First-principles data

formula & space group & functional & result \\
\hline
BaLa₂S₄ & #227 & MACE-MPA-0+D3(BJ) (machine-learned potential) & Poisson's ratio (Hill) 0.464 \\
TaSn & #198 & PBEsol & Poisson's ratio (Hill) 0.357; speed of sound (longitudinal, polycrystalline) 4.207 km/s; aggregate shear-wave velocity V_S 1.984 km/s; θ_D from the mean sound velocity 246.7 K \\